First-principles data

CdZn2S3 (Cc); r2SCAN meta-GGA; volume: 21 Å³/atom
Cd₂SeS (P-4m2), p-type carriers; r²SCAN + spin-orbit coupling; Seebeck coefficient at 300 K (doping 1e+18 per cm³): 513 μV/K; Seebeck coefficient at 300 K (doping 1e+19 per cm³): 321 μV/K; Seebeck coefficient at 300 K (doping 1e+20 per cm³): 156 μV/K; Seebeck coefficient at 300 K (doping 1e+21 per cm³): 62 μV/K